Computed values

WCrO6, sheet, on the lattice of WMoO6 by PBEsol (remark: doubtful) => electron affinity (EA) 8.13 eV
Bi2Sb2SeTe5, sheet, +3% uniaxial strain along a shortest lattice vector, other dimensions held by HSE06+D3(BJ) => electron affinity (EA) 4.61 eV
SnBaO₂, 2D slab by PBEsol (remark: doubtful) => electron affinity (EA) 2.92 eV
Bi₂As₂Se₃TeS₂, 2D slab, lattice parameters set to Bi₂Sb₂Se₃TeS₂ values by PBE => electron affinity (EA) 5.34 eV
PtHf₂S₅Se, 2D slab by SCAN (remark: doubtful) => electron affinity (EA) 4.86 eV
BiSbSeTe2, sheet, -1.5% uniaxial strain along a shortest lattice vector by r2SCAN => electron affinity (EA) 4.21 eV
SnS₂, 2D slab by PBEsol => electron affinity (EA) 5.59 eV
PtTiSe₂Te₂, 2D slab, +4% uniaxial strain along the shortest lattice vector by r2SCAN (remark: doubtful) => electron affinity (EA) 4.49 eV
MoS₂, 2D slab, in-plane εxx = εyy = -2.4% by RPBE => electron affinity (EA) 3.85 eV
Zr₂S₃Se, 2D slab by r2SCAN => electron affinity (EA) 5.25 eV
MoW₂S₃Se₃, 2D slab, uniaxial ΔL/L0 = +1.2% along the in-plane direction orthogonal to a shortest lattice vector by r2SCAN (remark: doubtful) => electron affinity (EA) 3.91 eV
GeSb2Se2Te2, sheet by PW91 (remark: doubtful) => electron affinity (EA) 5.02 eV
GaAl₂In₃Se₄Te₂, 2D slab by PBE0@PBE => electron affinity (EA) 3.35 eV
Zn2PBr, sheet, -0.75% uniaxial strain along a shortest lattice vector by revPBE+SOC (remark: doubtful) => electron affinity (EA) 3.72 eV
MoWSe₄, 2D slab by PBEsol => electron affinity (EA) 5.02 eV
W₂SSe₃, 2D slab, ΔL/L0 = +3% along the in-plane direction orthogonal to a shortest lattice vector, other dimensions clamped by SCAN (remark: doubtful) => electron affinity (EA) 3.87 eV
Sn₂Ge₂SSe₃, 2D slab, in-plane εxx = εyy = +1% by rVV10 (remark: doubtful) => electron affinity (EA) 3.38 eV
PbBr₂, 2D slab by LDA => electron affinity (EA) 4.46 eV
PbSb₂Te₄, 2D slab by HSEsol => electron affinity (EA) 4.32 eV
ScGe₂SbSe₅, 2D slab, in-plane εxx = εyy = -1.5% by PBEsol (remark: doubtful) => electron affinity (EA) 3.99 eV
ZrS2, sheet, +4.8% uniaxial strain in its plane, at right angles to a shortest lattice vector by PBEsol => electron affinity (EA) 5.28 eV
WMoS4, sheet, +1.5% uniaxial strain along a shortest lattice vector by HSE06 => electron affinity (EA) 4.11 eV
PdSeO₃, 2D slab, in-plane εxx = εyy = +1.5% by LDA => electron affinity (EA) 4.44 eV
MoW3Se6Te2, sheet, +2% uniaxial strain in its plane, at right angles to a shortest lattice vector, other dimensions held by HSE06@PBE (remark: doubtful) => electron affinity (EA) 3.13 eV
SnGeBi₄Te₈, 2D slab by HSE06 => electron affinity (EA) 4.16 eV
BiSbTe₃, 2D slab, uniaxial ΔL/L0 = -0.75% along the in-plane direction orthogonal to a shortest lattice vector by PBE+D4 => electron affinity (EA) 4.21 eV
PbS, 2D slab by r2SCAN => electron affinity (EA) 2.52 eV
GaInSe₃, 2D slab, uniaxial ΔL/L0 = +2% along the in-plane direction orthogonal to a shortest lattice vector by PBEsol (remark: doubtful) => electron affinity (EA) 5.77 eV
Al₂SeS, 2D slab by PBEsol => electron affinity (EA) 3.94 eV
SnSe, sheet by HSE06@PBE => electron affinity (EA) 3.26 eV
PbO, 2D slab by MS2 => electron affinity (EA) 2.05 eV
ZrHf₃Se₈, 2D slab by PBE => electron affinity (EA) 5.02 eV